Calculated properties

Ir/Co3/Cu1/Ag1 at +0.5% strain; Quantum ESPRESSO (ultrasoft); E_vac − EF 4.62 eV; work per unit area to detach the cap 3.81 J m⁻²